LiNiZnSb in F-43m by DFT (r2SCAN) -> magnetic moment 0.00 μB/atom
TlLi₃F₆ in P3̄c1 by DFT (r2SCAN) -> magnetic moment 0.00 μB/atom